DFT results

| Crystal | Space group | Case | Functional | Remark | Highest optical phonon frequency at Γ [1/cm] |
|---|---|---|---|---|---|
| Ge2BiInTe5 | Cm, monoclinic | - | DFT-r2SCAN | without LO-TO splitting | 176 |
| BeGaAlSe4 | I-4, tetragonal | biaxially strained by -1.6% in the (001) plane | DFT-HSE06 | without LO-TO splitting | 491 |
| Rb2InBi | Cmcm, orthorhombic | lattice parameters set to Rb2AuBi values | MACE-MPA-0 (machine-learned potential) | without LO-TO splitting | 111 |
| Sc2RuIr | P4/mmm | - | DFT-r2SCAN | without LO-TO splitting | 332 |